Computed values

Compound	Space group	System	Functional	Remark	Result
a-Si3N4 with an areal density of 4.3 per nm² for NH2 and 4.3 per nm² for NH	-	reaction N-H* + MoO2Cl2 → N-MoO2Cl* + HCl at a full inhibitor layer of benzenethiol (bound by PhSH + NH2* → C6H5S* + NH3; 3.4 per nm²), 1.16 nm² cell, gas at 10 Pa	transition-state theory on rev-vdW-DF2//r²SCAN+rVV10	not checked against measurements; its edge-sharing tetrahedra may be unusually reactive; one patch of a glass that a learned potential made; the slab has a lower form; with estimated vibrations	base-10 logarithm of the per-site net rate in s⁻¹ at 250 °C, assuming no competing reactions -9.1; base-10 logarithm of the per-site net rate in s⁻¹ at 400 °C, assuming no competing reactions -7.2; base-10 logarithm of the per-site net rate in s⁻¹ at 550 °C, assuming no competing reactions -6.0
cyclo[CH(SiI)CHCHCHCH] adsorbed on Si-terminated tetragonal WSi2(112)	-	-	r²SCAN+rVV10//rev-vdW-DF2	the same calculation in rev-vdW-DF2 missed its lab check	energy of formation from HI(g), SiH4(g), CH4(g) and H2(g) 3.79 eV
C54 TiSi2	Fddd	Fe on Ti's site	r²SCAN	not checked against measurements	lowest principal elastic dipole moment (positive sign: defect expands the lattice) -7.5 eV; P_2, elastic dipole tensor eigenvalue with P_1 ≤ P_2 ≤ P_3 (positive for expansion) -6.4 eV; maximum eigenvalue of the elastic dipole tensor P_ij (positive = expansive) -4.5 eV
otherwise H-covered Si(001)-2×1, with its top layer of Ge	-	reaction SiH2* → Si* + H2(g) (elimination from an adsorbed fragment; the group's H leaves with one of its own H atoms) bridging the two atoms of one dimer (Ge and Ge), 2.36 nm² cell	ωB97M-V//r²SCAN+rVV10	not checked against measurements; a higher saddle may lie on the way	forward activation energy 1.83 eV; backward barrier from the adsorbed products 0.25 eV
water attack on SiH(SiH3)2-H (a cluster analogue of silicon) with Si–H bond rupture in aqueous media	-	4 further explicit waters, in pure water, associative path	DLPNO-CCSD(T)/CBS//B3LYP-D4 plus ωB97M-V/SMD solvation	this method missed its lab check	ΔG‡ at 25 °C (maximum rise in G from the reactants or any prior minimum) 141.4 kJ mol⁻¹; log10(k_Eyring/s⁻¹) per bond at 25 °C in pure water -12.0
missing O atom near the interface of an Al2O3 film on Al0.25Ga0.75N(0001)	-	0.8 Å into the amorphous Al2O3 from interface 1, the Ga face, (0001), of Al0.25Ga0.75N against Al2O3, total charge +2, reaction: H in the O vacancy + H on a nearby anion → the vacancy + H2	r²SCAN + harmonic transition-state theory	one path at one site in one model; only H's modes are counted; no tunnelling; not checked against measurements	ratio of forward rate constants for H and D, k_f(H)/k_f(D), at 125 °C 3.1; ratio of forward rate constants for H and D, k_f(H)/k_f(D), at 400 °C 2.1
amorphous SiO2 with 4.1 OH/nm²	-	reaction O-H* + Hf(NMe2)4 → O-Hf(NMe2)3* + HNMe2 (Hf(NMe2)4 = tetrakis(dimethylamido)hafnium) at a full inhibitor layer of butylphosphonic acid (bound by BuPO3H2 + OH* → PC4H10O3* + H2O; 3.4 per nm²), 1.45 nm² cell	ωB97M-V//r²SCAN+rVV10	not checked against measurements; from a constrained structure, not a true saddle; one patch of a glass that a learned potential made; the slab has a lower form	transition-state energy referenced to the reactants at infinite separation 3.51 eV; barrier height measured from the adsorbed state 4.41 eV
alpha-aluminium oxide	-	Zn replacing Al complexed with interstitial H, charge 0	r²SCAN	such values missed their lab check	O 1s initial-state CLS (binding-energy scale, perfect-crystal reference) of one atom at a distance of 2.8 Å from the defect centre -0.15 eV; O 1s initial-state CLS (binding-energy scale, perfect-crystal reference) of one atom at a distance of 3.0 Å from the defect centre 0.06 eV; O 1s initial-state CLS (binding-energy scale, perfect-crystal reference) of one atom at a distance of 3.7 Å from the defect centre 0.02 eV; O 1s initial-state CLS (binding-energy scale, perfect-crystal reference) of one atom at a distance of 4.8 Å from the defect centre 0.17 eV; O 1s initial-state CLS (binding-energy scale, perfect-crystal reference) of one atom at a distance of 5.0 Å from the defect centre -0.25 eV
Al(CH3)3(a) → Al(CH3)2(a) + CH3(a), IrAl(110), Al/Ir termination	-	-	RPBE//rev-vdW-DF2	a bond is so stretched that an adsorbate may be little more than its pieces; the path may not begin at the reactant's pose; no saddle was found on the path	proposed-path barrier height above the adsorbed initial state 0.00 eV
CHI2 + Br channel of gas-phase CHBrI2 dissociation	-	-	B2GP-PLYP-D3(BJ)//ωB97X-D3(BJ)	not checked against measurements	0 K bond dissociation energy 2.48 eV
amorphous InGaZnO4 with 6.9 OH groups/nm²	-	C atom (in CH3O; bonded to 3 H and O) of reacted MeOH (split into CH3O (on Ga) and H (on O)), coverage 0.86 per nm²	r²SCAN ΔSCF on r²SCAN+rVV10 geometries	its lab check passed, but had no case like this; one small patch, and a learned potential made the glass; the surface is metastable, as it has a lower form; other products may be lower	C 1s XPS binding energy referred to the vacuum level of the surface before adsorption and calibrated to a single measured peak 291.02 eV
reaction MoCp(CO)2(NO)* → Mo(cyclo[CCHCHCHCH])(CO)2(NO)* + H* on Mo(110) precovered with 1.7 (Cp) per nm²	-	1.75 nm² cell	optB88-vdW//rev-vdW-DF2	the same calculation in rev-vdW-DF2 missed its lab check on clean surfaces' barriers; an adsorbed state may be short-lived; it may split as it lands; the barrier may be too high, as the path starts above the reactants' lowest state	barrier height from the adsorbed reactant to the transition state 2.41 eV
surface decomposition of SiBrCl2* to SiCl2* + Br* on the Si termination of Mo3Si(110)	-	-	r²SCAN+rVV10//rev-vdW-DF2	not checked against measurements	Δ_rE for separately adsorbed species 0.01 eV
single Sn adatom on free-standing monolayer h-BN with an H-terminated six-atom ring vacancy (6 rim atoms, one H each)	-	-	RPBE on r²SCAN+rVV10 geometries	not checked against measurements; assumes that the spin changes freely	penetration barrier through the sheet from the landing site 1.00 eV
Si(100)-(2×1), with one Br on each dimer atom	-	etch step (*Si)2(*SiBr)SiBr + Br2(g) → (*Si)2SiBr2 + *SiBr2 (Br2 breaking the Si-Si dimer bond), 1.18 nm² cell	rev-vdW-DF2//r²SCAN+rVV10	r2SCAN+rVV10 missed its lab check on barriers; a ligand bridges two atoms, which the equation doesn't show; a lower path may exist	activation barrier in the reverse direction 0.52 eV
H3O⁺-mediated Si–O bond hydrolysis in Si(OH)2F–OSiH3 (SiO2 cluster model) in aqueous solution	-	6 further explicit waters, etchant at 1 mol/L, associative path	PBE0-D3(BJ)/SMD//B3LYP-D4	this method missed its lab check; probably too high, as the hydronium must stay beside the bond	G(product complex) − G(separated reactants) at 25 °C 30.6 kJ mol⁻¹